Calculated properties

SevenNet-l3i5 (machine-learned potential) run on CeCuOTe in P4/nmm, (100) surface, 4.0 Å film finished: E_surf = 0.43 J m-2
hybrid DFT (HSE06) run on Ir4Zn5 in I4/mmm, (110) surface, 5.6 Å film (remark: doubtful: it includes the strain energy of another functional's geometry) finished: E_surf = 2.43 J m-2
hybrid DFT (HSE06) run on Nb2CN in P-6m2, (11-20) surface, 4.5 Å film (remark: doubtful: it includes the strain energy of another functional's geometry) finished: E_surf = 3.07 J m-2
PET-MAD-S 1.6 (machine-learned potential) run on SrMg2Cu2Sn2 in R-3m, No. 166, (11-20) surface, 11.2 Å film finished: E_surf = 0.88 J m-2
HISS run on FeNb2O6 in C2/m, No. 12, (001) surface, 11.9 Å film (remark: doubtful: it includes the strain energy of another functional's geometry) finished: E_surf = 1.13 J m-2
hybrid DFT (HSE06) run on Mn2Zr2CGe2 in I4/mmm, No. 139, (100) surface, 9.5 Å film (remark: doubtful: it includes the strain energy of another functional's geometry) finished: E_surf = 1.75 J m-2
DFT-PBEsol run on CoNi4 in I4/m, No. 87, (110) surface, 11.6 Å film finished: E_surf = 2.91 J m-2
hybrid DFT (HSE06) run on Ag2Cu2TeO6 in C2/m, No. 12, (010) surface, 8.8 Å film (remark: not the ground state) finished: E_surf = 0.87 J m-2